DFT results

At the DD-r2SCAN level, the point defect Cu_{Hf} in HfSiO₄ (space group I4₁/amd) (total magnetic moment 4 μB for q = +1 and 3 μB for q = 0) (remark: the same atoms are lower as another defect; the spin is unsure; the carrier changes its orbital on the way; a real capture probably passes through an excited state; such barriers missed their lab check, and real ones can be far lower) shows a Marcus capture barrier (hole capture at charge 0) of 0.00 eV.

At the HSE06 level, the point defect V_{O} in rutile GeO₂ (space group P4₂/mnm) (total magnetic moment 1 μB for q = +1 and 0 μB for q = 0) (remark: one charge is never the lowest (negative U); such barriers missed their lab check, and real ones can be far lower) shows a Marcus capture barrier (electron capture at charge +1) of 0.00 eV, a classical capture barrier from the configuration-coordinate curves (hole capture at charge 0) of 0.23 eV and a Marcus capture barrier (hole capture at charge 0) of 0.29 eV.

At the HSE06 level, In on Ga's site next to a vacancy of Ga in wurtzite GaN (space group P63mc) (net spin 2 μB at charge +1 and 3 μB at charge 0) (remark: the same atoms are lower as another defect; may be a broken-symmetry spin state; the spin is unsure; the carrier changes its orbital on the way; such barriers missed their lab check, and real ones can be far lower) shows a Marcus capture barrier (hole capture at charge 0) of 0.04 eV.

According to HISS, a Be_{Ga}-V_{As} pair in zinc-blende GaAs (space group F4̄3m) (total magnetization 1 μB (charge +1) and 0 μB (charge 0), defect in a metastable atomic configuration at charges +1 and 0) (remark: one charge is never the lowest (negative U); other motions may carry the capture; one vibration describes it poorly; from an extrapolated curve; such barriers missed their lab check, and real ones can be far lower) has a Marcus capture barrier (electron capture at charge +1) of 0.08 eV.

At the HSE06 level, a vacancy of In next to interstitial H in InGaZnO4 (space group P2/m) (with its cations ordered, on the In site with 6 O neighbours at a mean 2.19 Å, net spin 2 μB at charge +2 and 1 μB at charge +1) (remark: the same atoms are lower as another defect; one vibration describes it poorly; from an extrapolated curve; such barriers missed their lab check, and real ones can be far lower) shows a Marcus capture barrier (electron capture at charge +2) of 0.04 eV and a Marcus capture barrier (hole capture at charge +1) of 0.14 eV.

At the r2SCAN level, Sn on La's site in hexagonal La2O3 (space group P-3m1) (net spin 0 μB at charge -1 and 1 μB at charge -2, in a metastable form at charge -1) (remark: one charge is never the lowest (negative U); one charge would lose its carrier to a band; the host also self-traps holes; from an extrapolated curve; such barriers missed their lab check, and real ones can be far lower) shows a Marcus capture barrier (hole capture at charge -2) of 1.23 eV.

At the r2SCAN level, the point defect Ru_{In} in bixbyite In₂O₃ (space group Ia3̄) (on In bonded to 6 O at 2.18 Å on average, magnetization 2 μB per cell at charge +1 and 1 μB per cell at charge 0) (remark: a real capture probably passes through an excited state; one charge would lose its carrier to a band; from an extrapolated curve; such barriers missed their lab check, and real ones can be far lower) shows a Marcus capture barrier (electron capture at charge +1) of 0.33 eV.

According to r2SCAN, a N_{O}-N_{O} pair in monoclinic HfO₂ (space group P2₁/c) (on O bonded to 3 Hf at 2.08 Å on average and O bonded to 3 Hf at 2.08 Å on average, magnetization 1 μB per cell at charge +1 and 0 μB per cell at charge 0) (remark: it has rearranged away from the named sites; one charge is never the lowest (negative U); the host also self-traps holes; such barriers missed their lab check, and real ones can be far lower) has a Marcus capture barrier (hole capture at charge 0) of 0.15 eV.

At the HISS level, a Bi_{Ge}-C_{Ge} pair in Ge-I (total magnetic moment 1 μB for q = 0 and 0 μB for q = -1) (remark: such barriers missed their lab check, and real ones can be far lower) shows a Marcus capture barrier (electron capture at charge 0) of 0.00 eV and a Marcus capture barrier (hole capture at charge -1) of 1.09 eV.

At the HISS level, the point defect Rh_{Ti} in tetragonal SrTiO₃ (space group I4/mcm) (total magnetic moment 3 μB for q = +2 and 2 μB for q = +1) (remark: depends on the cell's size; may include a distortion of the host itself; such barriers missed their lab check, and real ones can be far lower) shows a Marcus capture barrier (electron capture at charge +2) of 2.01 eV, a classical capture barrier from the configuration-coordinate curves (hole capture at charge +1) of 0.02 eV and a Marcus capture barrier (hole capture at charge +1) of 0.03 eV.

At the r2SCAN level, Fe on Si's site in 3C-SiC (space group F-43m) (net spin 3 μB at charge +1 and 4 μB at charge 0) (remark: a lower electronic state was found; such barriers missed their lab check, and real ones can be far lower) shows a Marcus capture barrier (electron capture at charge +1) of 0.78 eV and a Marcus capture barrier (hole capture at charge 0) of 0.04 eV.

At the DD-r2SCAN level, P on N's site in wurtzite AlN (space group P63mc) (net spin 0 μB at charge +4 and 1 μB at charge +3) (remark: it has rearranged away from the named sites; the same atoms are lower as another defect; a lower electronic state was found; an unsure charge correction; one vibration describes it poorly; such barriers missed their lab check, and real ones can be far lower) shows a Marcus capture barrier (electron capture at charge +4) of 2.03 eV, a classical capture barrier from the configuration-coordinate curves (hole capture at charge +3) of 0.47 eV and a Marcus capture barrier (hole capture at charge +3) of 0.32 eV.